A neutral Te vacancy in Ge2STe [Cm] (under -2% of biaxial strain in the (100) plane ({0001} on the underlying hexagonal axes), 36-atom cell, from the pure elements) was studied in PBE (remark: doubtful: it includes the strain energy of another functional's geometry), where its defect formation enthalpy ΔHf equals 1.8 eV.

Within PBE, a Ge2NiRu(100) slab [No. 4] (9.5 Å thick film) is found to have an electron work function of 4.4 eV.

Within LDA, an isolated sheet of gallium(II) sulfide [No. 166] (thickness 1 layer) is found to have an electron affinity χ of 3.8 eV.

a europium monoxide(001) slab [No. 225] (5.1 Å thick film) was studied in PBE, where its magnetization M equals 3.5 μB per atom.

The (10-10) surface of Cu2Al3 [P-3m1] (7.2 Å film) was studied in PBE, where its mean distance to the closest neighbouring atom equals 2.486 Å, its height difference between the highest and lowest nuclei in the film equals 5.897 Å and its shortest interatomic distance equals 2.457 Å.

Within revPBE, a (001) film of Ba2IrO4 (about 13 Å thick (on the ordered crystal's own axes)) is found to have a calculated VBM–CBM gap of 0.0 eV.

Ba incorporated on the K sublattice (Ba_K) in KMgP [No. 67] (1 in every 8, with -4.5% equibiaxial strain parallel to (110) in the ordered crystal's frame) was studied in PBE (remark: doubtful: it includes the strain energy of another functional's geometry), where its substitution energy E_sub equals 0.5 eV.

Sc2In3AlN6 [P2/m] was studied in r2SCAN, where its alloy formation enthalpy from the P2/m parent compounds Sc5AlN6 and In5AlN6 equals 40.75 meV atom⁻¹.

Within PBEsol, Pd incorporated on the Rh sublattice (Pd_Rh) in delafossite CuO2Rh (doped with 14.3% palladium) (remark: doubtful: the moment doesn't fit the electron count, so bands are partly filled on this k-mesh) is found to have a total spin moment per cell of 0.811 Bohr magnetons and a maximum site-projected spin moment of 0.402 Bohr magnetons.

The (11-20) surface of SrMn2P2 [P-3m1] (5.7 Å film) was studied in PBEsol, where its electron work function equals 3.2 eV.

Au substituting for Cu in SrCaCu2O4 [I4/mmm] (25% Au) was studied in PBE, where its lattice parameter a equals 5.658 Å, its unit-cell parameter c equals 6.708 Å and its change in average atomic volume equals 3.854 %.

Within HSEsol, In incorporated on the Ge sublattice (In_Ge) in GeN4Si2 [No. 11] (1-in-4 replacement) is found to have a calculated largest energy gap near the Fermi level of 4.098 eV, a calculated energy separation between the highest filled and lowest empty states of 0.000 eV and a maximum site-projected spin moment of 0.272 Bohr magnetons.

Within rVV10, a PbCl2-type barium chloride(010) slab (9.4 Å thick film) is found to have an electron affinity χ of 2.1 eV.

Within r2SCAN, the (100) surface of SnGe4 [C2/m] (6.1 Å film, hydrogen-capped) (remark: doubtful: it includes the strain energy of another functional's geometry) is found to have a surface formation energy with respect to the bulk and H2 molecules of 0.365 J m⁻².

Within PBEsol, CoGeRuZn [No. 216] is found to have a ν (Hill average) of 0.328, a polycrystalline P-wave velocity of 5.745 km s⁻¹, a polycrystalline shear wave velocity of 2.904 km s⁻¹ and a θD from the mean sound velocity of 419.4 K.

Neutral Mo on the W site (Mo_W) in MoN3TaW [No. 156] (pure-element reservoirs, 24-atom supercell) was studied in PBEsol, where its defect formation enthalpy ΔHf equals -0.4 eV.